{"compound": "Mg2Zn5O7", "space_group": "Cm", "system": "-1.2% biaxial strain in the (001) plane", "method": "SevenNet-0 (machine-learned potential)", "energy difference ΔE with respect to the unstrained lattice [meV atom⁻¹]": 2.337, "mean in-plane stress σ∥ (positive = tensile) [GPa]": -2.529}
{"compound": "calcite-type VBO3", "space_group": "R-3c", "system": "+2.4% biaxial strain in the (0001) plane, other dimensions held", "method": "PBEsol", "remark": "doubtful", "energy difference ΔE with respect to the unstrained lattice [meV atom⁻¹]": 16.85}
{"compound": "triclinic ordered Hf₀.₅Ti₀.₅Br₂.₅Cl₁.₅", "space_group": "P1", "system": "ε_biax = -1.5% in the (001) plane", "method": "PBE+D3(BJ)", "energy difference ΔE with respect to the unstrained lattice [meV atom⁻¹]": 1.518, "mean in-plane stress σ∥ (positive = tensile) [GPa]": -0.477}
{"compound": "orthorhombic PbSrSiGeO₆", "space_group": "Pmmm", "system": "(001)-plane biaxial strain: +3%, cell clamped out of plane", "method": "PET-OMAD-S (machine-learned potential)", "energy difference ΔE with respect to the unstrained lattice [meV atom⁻¹]": 26.45, "mean in-plane stress σ∥ (positive = tensile) [GPa]": 12.38}
{"compound": "tetragonal Al₂RuWTi", "space_group": "I4mm", "system": "under uniaxial strain of +1% in the [100] direction", "method": "MACE-MPA-0 (machine-learned potential)", "energy difference ΔE with respect to the unstrained lattice [meV atom⁻¹]": 0.879, "uniaxial stress (+ tensile, − compressive) [GPa]": 1.878}
{"compound": "trigonal ordered Sn₀.₈₇₅Si₀.₁₂₅", "space_group": "P3m1", "system": "(0001)-plane biaxial strain: +1.5%, cell clamped out of plane", "method": "PBEsol", "energy difference ΔE with respect to the unstrained lattice [meV atom⁻¹]": 4.770, "mean in-plane stress σ∥ (positive = tensile) [GPa]": 1.510}
{"compound": "tetragonal BaTiO3", "space_group": "P4mm", "system": "+1% uniaxial strain along [100]", "method": "PBE", "energy difference ΔE with respect to the unstrained lattice [meV atom⁻¹]": 0.744, "uniaxial stress (+ tensile, − compressive) [GPa]": 1.799}
{"compound": "orthorhombic ZnCd₂STe₂", "space_group": "Imm2", "system": "ε_biax = -2% in the (001) plane", "method": "PBE+D3", "energy difference ΔE with respect to the unstrained lattice [meV atom⁻¹]": 3.702, "mean in-plane stress σ∥ (positive = tensile) [GPa]": -1.007}
{"compound": "orthorhombic ordered CaMg₁.₇₅Zn₀.₂₅", "space_group": "Amm2", "system": "ε_biax = -1% in the (001) plane", "method": "LDA", "remark": "doubtful", "energy difference ΔE with respect to the unstrained lattice [meV atom⁻¹]": 0.953}
{"compound": "cubic perovskite potassium niobate", "system": "under uniaxial strain of +2.4% in the [111] direction", "method": "PBEsol", "energy difference ΔE with respect to the unstrained lattice [meV atom⁻¹]": 5.264, "uniaxial stress (+ tensile, − compressive) [GPa]": 5.747}
{"compound": "monoclinic NbTi₂ZrSi₈", "space_group": "Pm", "system": "under uniaxial strain of -2% in the [100] direction", "method": "PET-OMAD-S (machine-learned potential)", "energy difference ΔE with respect to the unstrained lattice [meV atom⁻¹]": 3.220, "uniaxial stress (+ tensile, − compressive) [GPa]": -3.506}
{"compound": "monoclinic Cu₃Ni₂", "space_group": "C2/m", "system": "uniaxial strain ∥ [100]: -3%, transverse dimensions constant", "method": "PBEsol", "energy difference ΔE with respect to the unstrained lattice [meV atom⁻¹]": 11.68, "uniaxial stress (+ tensile, − compressive) [GPa]": -11.41}
{"compound": "hexagonal MoSnS₄", "space_group": "P6̄m2", "system": "ε_biax = -1.2% in the (0001) plane", "method": "r²SCAN+rVV10", "energy difference ΔE with respect to the unstrained lattice [meV atom⁻¹]": 4.843, "mean in-plane stress σ∥ (positive = tensile) [GPa]": -3.180}
{"compound": "monoclinic ordered W₀.₅Mo₀.₅O₃", "space_group": "P2₁/m", "system": "under uniaxial strain of -3% in the [001] direction", "method": "PBE", "energy difference ΔE with respect to the unstrained lattice [meV atom⁻¹]": 5.834, "uniaxial stress (+ tensile, − compressive) [GPa]": -4.133}
{"compound": "HgO", "space_group": "P3221", "system": "-0.75% uniaxial strain along [1-100]", "method": "PBE+D3", "energy difference ΔE with respect to the unstrained lattice [meV atom⁻¹]": 0.148, "uniaxial stress (+ tensile, − compressive) [GPa]": -0.393}
{"compound": "trigonal TiSiC₂", "space_group": "P3m1", "system": "under uniaxial strain of +0.5% in the [0001] direction", "method": "PBEsol", "energy difference ΔE with respect to the unstrained lattice [meV atom⁻¹]": 0.095, "uniaxial stress (+ tensile, − compressive) [GPa]": 0.592}
{"compound": "monoclinic Sn₃TiMg₂O₁₀", "space_group": "Cm", "system": "ε_biax = +2.25% in the (001) plane", "method": "rigid-ion Morse (force field)", "energy difference ΔE with respect to the unstrained lattice [meV atom⁻¹]": 12.62, "mean in-plane stress σ∥ (positive = tensile) [GPa]": 6.818}
{"compound": "TaSnS2Se2", "space_group": "P3m1", "system": "-2.4% biaxial strain in the (0001) plane", "method": "optB88-vdW", "remark": "doubtful", "energy difference ΔE with respect to the unstrained lattice [meV atom⁻¹]": 13.12}
{"compound": "perovskite lanthanum lutetium oxide", "system": "uniaxial strain ∥ [010]: +3%, transverse dimensions constant", "method": "PBE", "energy difference ΔE with respect to the unstrained lattice [meV atom⁻¹]": 7.334, "uniaxial stress (+ tensile, − compressive) [GPa]": 5.403}
{"compound": "AlFe₂B₂ MAB phase", "system": "ε_biax = +1% in the (100) plane", "method": "SevenNet-l3i5 (machine-learned potential)", "energy difference ΔE with respect to the unstrained lattice [meV atom⁻¹]": 0.916, "mean in-plane stress σ∥ (positive = tensile) [GPa]": 1.638}
{"compound": "cubic europium titanate", "space_group": "Pm3̄m", "system": "under uniaxial strain of +1% in the [110] direction", "method": "CHGNet 0.3.0 (machine-learned potential)", "energy difference ΔE with respect to the unstrained lattice [meV atom⁻¹]": 0.695, "uniaxial stress (+ tensile, − compressive) [GPa]": 1.808}
{"compound": "rhombohedral BiInAu₄", "space_group": "R3", "system": "ε_biax = -1.5% in the (0001) plane", "method": "PET-OMat-S+D3(BJ) (machine-learned potential)", "energy difference ΔE with respect to the unstrained lattice [meV atom⁻¹]": 3.694, "mean in-plane stress σ∥ (positive = tensile) [GPa]": -1.987}
{"compound": "orthorhombic NiPdCoMn", "space_group": "Pmm2", "system": "(010)-plane biaxial strain: +2%, cell clamped out of plane", "method": "PBE", "remark": "doubtful", "energy difference ΔE with respect to the unstrained lattice [meV atom⁻¹]": 10.07}
{"compound": "CdCl2", "space_group": "R-3m", "system": "-0.75% biaxial strain in the (0001) plane", "method": "PET-OMat-S+D3(BJ) (machine-learned potential)", "energy difference ΔE with respect to the unstrained lattice [meV atom⁻¹]": 0.589, "mean in-plane stress σ∥ (positive = tensile) [GPa]": -0.505}